[r2SCAN meta-GGA] RuO2 [P42/mnm], dilute Se solute (remark: it replaces Ru; with a chemical potential of -1.38 eV for the replaced atom): solution enthalpy referenced to the pure solute element = 1.27 eV
[r2SCAN meta-GGA] Ti₃W [Fm-3m], single silicon impurity atom (remark: it replaces W; with a chemical potential of -0.11 eV for the replaced atom): solution enthalpy referenced to the pure solute element = -2.13 eV
[r2SCAN meta-GGA] GeRhTa [Pnma], dilute boron-on-germanium substitution (B_Ge) (remark: with a chemical potential of -0.69 eV for the replaced atom): solution enthalpy referenced to the pure solute element = -0.44 eV
[r2SCAN meta-GGA] B2 FeCo [Pm-3m], dilute Nb solute (remark: it replaces Fe; with a chemical potential of -0.43 eV for the replaced atom): solution enthalpy referenced to the pure solute element = 0.54 eV